Computed values

crystal	theory	remark	upper-bound log10 k(p→∞) at 200 °C, with k in s⁻¹	upper-bound log10 k(p→∞) at 300 °C, with k in s⁻¹	upper-bound log10 k(p→∞) at 400 °C, with k in s⁻¹
gas-phase reaction Hf(NMe2)3(NEtMe) → Hf(NMe2)3 + NEtMe	a collision-limit estimate on PBE0-D3(BJ)	not checked against measurements	-21.4	-14.2	-9.1